First-principles data

* orthorhombic LaSnSiSb (space group Pmmm): TM (remark: doubtful: the cell and its end members may not have kept one structure) energy relative to the composition-weighted average of LaSn2Sb and LaSi2Sb in their P4/mmm forms 23.06 meV per atom